DFT results

At the r2SCAN+rVV10 level, the reaction O-Zr(C5H5)(NMe2)2* + H → O-Zr(C5H5)(NMe2)(NMeCH2)* + H2 (hydrogen abstraction by a radical; following O-H* + ZrCp(NMe2)3 → O-Zr(C5H5)(NMe2)2* + HNMe2; the grafted Zr is bonded to one O of the surface) on SiO2(101) (α-cristobalite, 4.9 single silanols/nm²) (computational cell spanning 1.63 nm^2) shows a highest occupied level of the slab (after the step, with any gaseous product gone, relative to vacuum) of -3.57 eV, a lowest unoccupied level of the slab (after the step, with any gaseous product gone, relative to vacuum) of -2.02 eV and a change in the cell's outward dipole (after the step, with any gaseous product gone, from the surface before the step) of -0.06 e Å.